Computed values

cubic Tl3AsS3 (P2_13), temperature: 300
functional: Boltzmann equation in PET-MAD, on a structure that the potential relaxed and DFT didn't
relative weight of the Wigner coherence term in κ_lat at 300 K (BTE with an ML interatomic potential): 50.97 %
relative weight of the four-phonon channel in the scattering of phonons that carry heat, from MLIP-based Boltzmann transport at 300 K: 18.7 %
phonon MFP at 50% of cumulative κL at 300 K from the Boltzmann transport equation with an MLIP: 5.3 nm
MLIP lattice thermal conductivity in the a direction at 300 K from the phonon BTE: 0.32 W/(m·K)
lattice thermal conductivity along the b axis at 300 K from the Boltzmann transport equation with a machine-learning potential: 0.32 W/(m·K)
c-axis lattice thermal conductivity at 300 K from the Boltzmann transport equation with a machine-learned potential: 0.32 W/(m·K)